DFT results

formula, method, remark, shortest Sn–S interatomic distance at charge +1 [Å], Bader charge on Sn (q = +1) [e], shortest H–S interatomic distance at charge +1 [Å], out-of-plane height of H above the monolayer's outer atomic plane in the +1 charge state [Å], Bader charge on H (q = +1) [e], total spin magnetisation (q = 0) [Bohr magnetons]
substitutional Sn on the W site with an adjacent H adatom in freestanding single-layer 2H-WS2, hybrid DFT (HSE06), "the same atoms are lower as another defect; such sites, shapes and spins missed their lab check", 2.43, 1.51, 1.35, 1.16, 0.05, 1